Task: estimate the vdW-DF2 result for HfV2InC (P4/mmm).
Answer: average volume per atom 16.0 Å³/atom

Q: What does MACE-MPA-0 (machine-learned potential) give for IrCu4Al3 (P3m1)?
A: The average volume per atom is 13.6 Å³/atom.